Calculated properties

AuCuSn [I4/mmm, tetragonal], uniaxial strain ∥ [110]: +4.5% | r2SCAN+SOC | electronic DOS in a window of about ±0.2 eV centered on the Fermi energy 0.302 states/eV per atom | tension-positive uniaxial stress 2.475 GPa
Co3NiSi8 [Pm-3m, cubic], (110) plane strained biaxially by +1.5% | r2SCAN+rVV10 | average volume per atom 13 Å³ per atom
GePt3Si2Ti3 [Imm2, orthorhombic] | HSE12s | Debye temperature (elastic) 379.3 K
MgTi2Rh [P4mm], at 6 GPa | LDA (VWN) | electronic DOS in a window of about ±0.2 eV centered on the Fermi energy 0.467 states/eV per atom | Fermi velocity averaged over the Fermi surface 3.566 10⁵ m/s
CsI4K2Tl [P2/m, monoclinic] | LDA (remark: without LO-TO splitting) | maximum zone-center phonon frequency (no LO-TO splitting) 133 cm-1
Heusler InNi2Zr | LDA | theoretical band gap 0.0 eV
Ba2ZnP2 [Ibam] | PBEsol | average volume per atom 28 Å³ per atom
Al2BInN4 [P-42m, tetragonal] | PBEsol+D3(BJ) | theoretical band gap 2.2 eV